First-principles data

BN (F-43m), Cu on B's site, charge +1, spin 3/2, about Td symmetry, nucleus: B with 4 N at 1.56 to 1.57 Å, 3.62 Å from the atom with the most spin, mean of 6 alike by DFT-HSE06 (remark: in a test radical the isotropic part was over 25% off the all-electron value) -> smallest-magnitude principal value of the ¹¹B hyperfine tensor 0.41 MHz, principal ¹¹B hyperfine coupling constant with the second-largest absolute value -0.60 MHz, ¹¹B hyperfine tensor eigenvalue of largest magnitude -0.81 MHz, core spin-polarisation contribution to the ¹¹B Fermi contact term 0.02 MHz
interstitial H near the HfO₂/GaN(0001) interface, 4.6 Å into a-HfO₂, interface 2 = N-face (0001̄) GaN in contact with HfO₂, 1 O bonding in the +1 charge state, 3 Hf bonding in the -1 charge state, Fermi energy at the GaN VBM, H₂ molecules as reference by HISS (remark: one site in one model; the H stays a proton, with its electrons on the stack's own atoms; not checked against measurements) -> defect formation energy in charge state 0 1.49 eV
(111) face of bare rhodium, ordered monolayer of the alkyne C14H26 (R-C≡CH → RCC* + ½ H2, R = dodecyl), 5.36 molecules/nm², 1 per cell by r2SCAN+rVV10 on rev-vdW-DF2 geometries (remark: not checked against measurements) -> energy of reaction per attached molecule starting from the unfunctionalised substrate and the gas (negative if downhill) -3.02 eV, work function Φ of the uncoated substrate 5.25 eV
4H-SiC (P63mc), Cl on C's site next to N on C's site, 4H polytype, charge +1, spin 1/2, on the hexagonal site of C and the hexagonal site of C, about C1 symmetry, nucleus: Si with 4 C at 1.88 to 1.90 Å and 1 Si at 2.64 Å, 2.64 Å from the atom with the most spin by DD-PBE0 on HSE06 geometries (remark: the isotropic part lacks core polarization) -> isotropic HFCC of ²⁹Si -22.4 MHz, ²⁹Si anisotropic HFCC A_aniso (A∥ = A_iso + 2A_aniso) -1.49 MHz
the reaction HfCp2Cl2* → HfCp2Cl* + Cl* on Si-terminated HfSi(210) (axes b < c < a) by harmonic transition-state theory on rev-vdW-DF2 (remark: this method missed its lab check on barriers) -> log10 k_fwd (s⁻¹) at 200 °C 11.4, log10 k_fwd (s⁻¹) at 300 °C 11.5, log10 k_fwd (s⁻¹) at 400 °C 11.6, log10 of the reverse rate constant in s⁻¹ at 300 °C, per site at unit coverages 10.9, log10 of the probability of reaction per surface impingement from the gas at 300 °C 0.0
TiN(111) surface with a complete O layer in place of the next N layer and H on a third of the O atoms, band of the antisymmetric C-H stretch of CH3 bonded to Si (6 modes per cell) at the reacting site after the step O-H* + SiMe3(NMe2) → O-SiMe3* + HNMe2, in-plane cell area of 0.9 nm² by r2SCAN+rVV10 (remark: such values missed their lab check in r2SCAN+rVV10; an idealized termination; the product may have lower forms) -> lower end of the band's harmonic frequency range 3095 1/cm, highest harmonic frequency in the band 3120 1/cm
the aqueous cleavage of the Si-Br bond of Si(SiH3)3-Br (a cluster model of silicon after a halogen's etch) by HF2⁻, 2 further explicit waters, etchant at 1 mol/L, associative path by ωB97M-V/C-PCM//B3LYP-D4 (remark: this method missed its lab check; the change with temperature is unreliable; rough, as its top isn't a saddle) -> lg(k/s⁻¹) per bond from Eyring theory at 80 °C and c(etchant) = 1 mol/L 6.5
free-standing defect-free H-phase WSe₂ monolayer with one Cr adatom, at 2% biaxial tensile strain, in its adsorbed configuration by r2SCAN+rVV10 (remark: this method missed its lab check) -> magnitude of z relative to the sheet midplane 3.36 Å
hexagonal niobium boride (NbB₂) (P6/mmm), vacancy-mediated Hf diffusion, Nb-site substitutional–vacancy pair, vacancy also on the Nb site by RPBE on r2SCAN geometries (remark: not checked against measurements; activation energies built on it missed their lab check) -> migration energy in the (001) plane 6.06 eV, upper bound on the migration barrier for three-dimensional diffusion 8.99 eV, highest transition-state energy among the impurity hops, referenced to the ground-state impurity–vacancy complex 6.06 eV
C on Si's site with added H near the interface of SiO2 on Si0.75Ge0.25(001) strained to Si, 3.5 Å into the Si0.75Ge0.25 from interface 1 by HISS (remark: one site in one model; not checked against measurements) -> ΔE_rxn for passivation at EF = (EC + EV)/2 of Si₀.₇₅Ge₀.₂₅ (molecular H₂ reservoir, negative = exothermic) 0.16 eV
bare (110)-oriented RuAl surface, ordered monolayer of the phosphonic acid C11H25O4P (R-PO(OH)2 → RPO3H* + ½ H2, R = 11-hydroxyundecyl) by rev-vdW-DF2 (remark: not checked against measurements; r2SCAN+rVV10's magnetism here may be an artefact; a small difference, which magnifies errors) -> differential reaction energy per molecule from 3.19 to 3.99 molecules/nm² (negative = favorable) -2.5 eV
Cl migration along the Σ9 (221)[11̄0] symmetrical tilt grain boundary in fcc Cu by DFT-r2SCAN (remark: this method missed its lab check) -> excess energy of Cl on a substitutional site over the most favorable Cl configuration there 0.00 eV, relative energy of the substitutional Cl–vacancy pair on Cu sites, referenced to the most stable Cl state there 0.00 eV, excess energy of interstitial or interstitialcy Cl over the most favorable Cl state there 0.68 eV